First-principles data

## beta-Ga2O3 (space group C2/m), Li on Ga's site next to Zn on Ga's site, charge 0, spin 1/2, on the Ga site with 4 O at a mean 1.84 Å and the Ga site with 4 O at a mean 1.84 Å, about C1 symmetry
hybrid DFT (HSE06) results
total spin population on the Ga atoms: -0.02 electrons
total spin population on the Li atoms: 0.00 electrons
total spin population on the O atoms: 1.02 electrons
total spin population on the Zn atoms: 0.00 electrons

## GaN(0001), with OH on three in four of the top Ga atoms and H2O on the rest, surface O atom (bonded to H and Ga; accepting an H bond from O, donating an H bond to Cl; 0.1 Å below the adsorbate-free surface's top heavy atom) beside the adsorbed product of the step O-H* + Si2Cl6 → O-Si(SiCl3)Cl2* + HCl (SiCl3 = trichlorosilyl), coverage 0.95 per nm²
r2SCAN ΔSCF on r2SCAN+rVV10 geometries results
remark: its lab check passed, but had no case like this; the slab has an unscreened polarization field; the surface is metastable, as it has a lower form; the slab's own field lowers the top's lines by roughly 0.2 eV against the substrate's; the product may have lower forms
O 1s core ionization energy (relative to the vacuum level of the surface with no adsorbate, calibrated using one experimental peak): 536.24 eV

## HfO2 on (001)-oriented Si, Hf atom (bonded to 6 O at 2.00 to 2.21 Å; 3.8 Å from the defect's centre; 5.6 Å into the amorphous HfO2 from the interface) at an O vacancy (charge 0; 6.6 Å into the amorphous HfO2 from the interface) in a stack
r2SCAN ΔSCF on HSE06 geometries results
remark: atoms' shifts narrowly missed their lab check; one small model of the interface; the frozen core made Hf's shifts 21% too large in test molecules
Hf 4f BE shift vs. the same atom without the defect: -0.02 eV

## the reaction CH3OH* → CH3O* + H* on Si/Ti-terminated C54-TiSi2(131) (axes a < b < c)
optB88-vdW//rev-vdW-DF2 results
remark: the same calculation in rev-vdW-DF2 missed its lab check
activation energy (E_a) relative to the adsorbed reactant state: 0.47 eV
transition-state energy relative to the gas-phase reactant: -0.90 eV

## bare Ir(111) slab, F atom (bonded to Ta, and to Ir of the surface; one of 2 alike) of intact adsorbed TaF5, coverage = 0.98/nm2
r2SCAN ΔSCF on r2SCAN+rVV10 geometries results
remark: its lab check passed, but had no case like this
F 1s binding energy (referenced to the Fermi level, calibrated to one measured line): 683.98 eV

## GeSe glass, reaction Ge-Se + H2O → Ge-OH + H-Se of one molecule with one Ge-Se bond, one typical site, bond length 2.37 Å, attacked Ge bound to 2 Se and 2 Ge, leaving Se bound to 2 Ge with a bond angle of 107°
r2SCAN+rVV10 results
remark: not checked against measurements; a learned potential made the glass; other bonds change too
pre-reactive complex energy relative to the separated reactants (free molecule and empty glass): 0.50 eV

## amorphous InGaZnO_x (In/Ga/Zn molar ratio 5/1/6), metal atom (of those within 4 Å) whose 1s level changes most at an O vacancy (charge +2)
HSE06 ΔSCF on r2SCAN geometries results
remark: not checked against measurements; a learned potential made the glass; some sites include a lasting rearrangement of the glass
1σ spread of the Zn 2p core-level binding-energy shift over 14 sites where that atom is Zn: 0.39 eV

## a single Ru adatom at an A step (with a square microfacet), with Ni in every third site of its edge, of Ru(0001)
transition-state theory on PBEsol results
remark: the same calculation in r2SCAN+rVV10 missed its lab check on barriers; functionals disagree on its spin; the added element's arrangement is assumed
single-path rate of adatom descent at the step via the hopping mechanism at 25 °C: 0.00014 s⁻¹
single-path rate of adatom descent at the step via the hopping mechanism at 100 °C: 0.27 s⁻¹
single-path rate of adatom descent at the step via the hopping mechanism at 250 °C: 1500 s⁻¹
single-path rate of adatom descent at the step via the hopping mechanism at 400 °C: 170000 s⁻¹